Simulation summary

monoclinic MgP$_{4}$ (#14); hybrid DFT (HSE06); calculated minimum direct band gap 1.80 eV